Calculations on the (11-20) surface of CHfNNb (P3m1, no. 156) (6.2 Å thick film) with DFT (PBEsol) yield a specific surface energy of 3.21 J m-2.
With HSEsol, we obtain for the (110) surface of Al<sub>4</sub>Ni<sub>3</sub>Rh (P4/mmm, no. 123) (4.1 Å thick film) a WF of 4.84 eV.
Calculations on the (0001) surface of Ag<sub>3</sub>InZn<sub>3</sub> (P6<sub>3</sub>/m, no. 176) (9.3 Å thick film) with r2SCAN meta-GGA yield an avg. NN distance r<sub>NN</sub> of 2.737 Å, a film thickness (nucleus to nucleus) of 7.639 Å and a shortest nearest-neighbor distance of 2.711 Å.
With r2SCAN meta-GGA, we obtain for copper-site cobalt (Co<sub>Cu</sub>) in spinel Cu<sub>2</sub>GeO<sub>4</sub> (1/8 substitution) (remark: not the ground state) a net μ<sub>spin</sub> per cell of 10 μ_B and a maximum spin magnetic moment on a single atom of 2.611 μ_B.
Calculations on the (001) surface of Co<sub>5</sub>Mn<sub>6</sub>Pt (Immm, no. 71) (6.1 Å thick film) with r2SCAN meta-GGA yield an avg. NN distance r<sub>NN</sub> of 2.491 Å, a film thickness (nucleus to nucleus) of 4.203 Å and a shortest nearest-neighbor distance of 2.458 Å.
With MS0, we obtain for a neutral magnesium-site vacancy (V<sub>Mg</sub>) in MgPdTi (P4/nmm, no. 129) (54-atom simulation cell, with respect to the elemental phases) (remark: doubtful: it includes the strain energy of another functional's geometry) an energy of formation of 1.60 eV.
Calculations on chlorine-site oxygen (O<sub>Cl</sub>) in rock-salt ClK (O doping level: 6.25%) with r2SCAN meta-GGA yield a net μ<sub>spin</sub> per cell of 0.997 μ_B and a maximum spin magnetic moment on a single atom of 0.781 μ_B.
Calculations on neutral aluminum on the carbon site (Al<sub>C</sub>) (site 1 of 3) in AlC<sub>3</sub>HfTi<sub>5</sub> (R3m, no. 160) (40-atom simulation cell, with respect to the elemental phases) with SevenNet-0 (machine-learned potential) yield an energy of formation of 4.53 eV.
Calculations on the (001) surface of CaGe<sub>2</sub>Pt<sub>4</sub> (P4<sub>2</sub>/mnm, no. 136) (3.9 Å thick film) with r2SCAN+SOC yield a WF of 4.19 eV.
Calculations on Mn substituting for Co in CoGaGe (P4/nmm) (1 in 8) with r2SCAN meta-GGA (remark: doubtful) yield a ΔE<sub>sub</sub> of 0.46 eV.
Calculations on the (100) surface of SSe<sub>4</sub>Sn<sub>5</sub> (C2/m, no. 12) (12.1 Å thick film) with DFT (PBEsol) (remark: doubtful: the cells may differ in a second way, such as a distortion that only some of them made, so their differences needn't come from the stated change) yield an electron affinity (EA) of 4.16 eV.
With r2SCAN+rVV10, we obtain for the (100) surface of Ir<sub>4</sub>NiRh<sub>4</sub> (I4/mmm, no. 139) (8.0 Å thick film) a WF of 4.73 eV.
With r2SCAN+rVV10, we obtain for ClCr<sub>2</sub>ISe<sub>2</sub> (Pmm2, no. 25) (remark: doubtful) a m<sub>e</sub>* of 0.61 m0.
Calculations on silver-site cadmium (Cd<sub>Ag</sub>) (next to 8 Ag and 4 Au) in Ag<sub>3</sub>Au<sub>2</sub> (I4/mmm, no. 139) (1/15 substitution) with DFT (PBEsol) yield a density of states N(E) averaged over approximately E<sub>F</sub> ± 0.4 eV of 0.248 states/eV per atom.
With vdW-DF-cx, we obtain for a neutral platinum-site vacancy (V<sub>Pt</sub>) in AuMg<sub>4</sub>PtRh<sub>2</sub> (R-3m, no. 166) (supercell size: 32 atoms) a density of states N(E) averaged over approximately E<sub>F</sub> ± 0.4 eV of 0.291 states/eV per atom.
With DFT (PBEsol), we obtain for ClFHNa<sub>3</sub> (C2/m, no. 12) an average high-frequency dielectric constant of 2.518 and a polarization-averaged long-wavelength refractive index of 1.587.
With EAM (force field), we obtain for Pd5PtAl2 (I4/mmm) a modulus of rigidity (Hill average) of 50.19 GPa, an isotropic Young's modulus in the Voigt–Reuss–Hill (VRH) scheme of 136.1 GPa, a frequency of the highest optical mode at Γ in the computed cell of 300.5 cm-1, an isotropic Poisson ratio (VRH) of 0.356, an aggregate compressional wave velocity V<sub>P</sub> of 4.549 km s⁻¹ and a transverse elastic wave velocity in the polycrystal of 2.152 km s⁻¹.
With rev-vdW-DF2, we obtain for a neutral O vacancy in BaP2O4H4 (P2/c) (44-atom cell, from the pure elements) (remark: doubtful: it relaxed to a cell whose proportions differ from the given one's by over 8%) an energy of formation of 4.34 eV.
With DFT (PBEsol), we obtain for Ge<sub>9</sub>Sn (Cm, no. 8) a density of states N(E) averaged over approximately E<sub>F</sub> ± 0.4 eV of 0.055 states/eV per atom.
Calculations on a thin film exposing the (100) face of Ba<sub>2</sub>Se<sub>4</sub>Ti (with a thickness of about 7 Å, orientation given in the ordered crystal's own axes) with HISS yield a theoretical band gap E<sub>g</sub> of 0.62 eV.
Calculations on Sb substituting for Se in stannite Cu2ZnGeSe4 (I-42m) (1 in 16) with r2SCAN meta-GGA yield a theoretical E<sub>LUMO</sub> − E<sub>HOMO</sub> of 0.000 eV.
Calculations on zirconium-site hafnium (Hf<sub>Zr</sub>) in AsNaTe<sub>2</sub>Zr<sub>2</sub> (R-3m, no. 166) (1/8 substitution) with rev-vdW-DF2 (remark: doubtful: it includes the strain energy of another functional's geometry) yield a ΔE<sub>sub</sub> of 0.37 eV.
Calculations on the (11-20) surface of F<sub>6</sub>NiSr (R-3m, no. 166) (3.6 Å thick film) with r2SCAN-L yield an ionisation energy of 8.57 eV.
With SevenNet-0 (machine-learned potential), we obtain for Al<sub>2</sub>Co<sub>5</sub>Ti<sub>3</sub> (P4/mmm, no. 123) a modulus of rigidity (Hill average) of 55.17 GPa, an isotropic Young's modulus in the Voigt–Reuss–Hill (VRH) scheme of 148.5 GPa, an elastic constant C<sub>11</sub> of 215.3 GPa, an elastic constant C<sub>12</sub> of 156.2 GPa, an elastic constant C<sub>13</sub> of 129.0 GPa and an elastic constant C<sub>33</sub> of 193.7 GPa.
With MACE-MPA-0 (machine-learned potential), we obtain for the (11-20) surface of Li3CuCl4 (R3m) (9.5 Å film) a specific surface energy of 0.17 J m-2.
Calculations on AgAu<sub>7</sub>In<sub>2</sub>Sn<sub>2</sub> (C2/m, no. 12) with HSE12 yield a density of states N(E) averaged over approximately E<sub>F</sub> ± 0.4 eV of 0.292 states/eV per atom.
Calculations on a neutral Si vacancy in GeSi4C4Sn (I-4) (40-atom cell, from the pure elements) with r2SCAN+rVV10 yield an energy of formation of 3.89 eV.
Calculations on InGa2AlSb4 (P-42m) with r2SCAN meta-GGA yield a theoretical max. energy gap near E<sub>F</sub> of 0.468 eV and a theoretical E<sub>LUMO</sub> − E<sub>HOMO</sub> of 0.468 eV.
Calculations on Cu substituting for Ga (6-fold site) in Ca2Ga2O5 (Ima2) (1 in 8) with HSE06 hybrid DFT yield a ΔE<sub>sub</sub> of 4.22 eV.
With DFT (PBEsol), we obtain for the (11-20) surface of Be<sub>2</sub>LiNaP<sub>2</sub> (P-3m1, no. 164) (7.3 Å thick film) a specific surface energy of 0.78 J m-2.
Calculations on β-O<sub>7</sub>Si<sub>2</sub>Y<sub>2</sub> (C2/m, no. 12) with MACE-MPA-0 (machine-learned potential) yield a formation energy of -3.40 eV atom⁻¹.
With HSE12s, we obtain for NiAs-type PdTe a theoretical band gap E<sub>g</sub> of 0.00 eV. Measurements on it find a band gap of 0 eV (NiAs type, a metal, no gap).